Computed values

Crystal; Symmetry; System; Functional; Remark; Substitution energy [eV]
C4Hf2MoSi; P3m1; Ta on the Hf site (site 1 of 2), 1 in 8; LDA; doubtful: it includes the strain energy of another functional's geometry; 0.42
Ge9Si5; Cm; P on the Si site (site 2 of 5), 1 in 15; LDA; doubtful: it includes the strain energy of another functional's geometry; 0.62